{"formula": "Ga₂AlN₂As", "sg": "P3m1, No. 156", "case": "S incorporated on the As sublattice (S_As) (next to 1 Al and 3 Ga), doped with 25% sulfur", "xc": "LDA", "remark": "doubtful: the cells may differ in a second way, such as a distortion that only some of them made, so their differences needn't come from the stated change", "density of states within about 0.4 eV of the Fermi level [states/eV per atom]": 0.150}
{"formula": "Ag₂La₄HgSn", "sg": "Pmmm, No. 47", "case": "Cd incorporated on the Ag sublattice (Cd_Ag) (site 2 of 2), doped with 12.5% cadmium", "xc": "MS0", "density of states within about 0.4 eV of the Fermi level [states/eV per atom]": 0.886}